Computed values

amorphous InGaZnO4 of low density (4.75 g/cm³), O atom (neighbours Ga at 1.89 Å (which has 4 O), Ga at 1.91 Å (4 O), Zn at 1.95 Å (4 O); 2.12 Å from the defect) at an O vacancy (charge +2; the missing O was bonded to 2 In and 1 Ga; nearest metals Ga at 2.0 Å, In at 2.4 Å, Zn at 2.8 Å, Ga at 2.8 Å and In at 2.8 Å)
functional: HSE06 ΔSCF on r²SCAN geometries
remark: not checked against measurements; a learned potential made the glass; includes a lasting rearrangement of the glass; without the cell's charged background, about 0.2 eV higher per unit of positive charge
O 1s binding energy relative to the average for oxygen in the defect-free film: 0.55 eV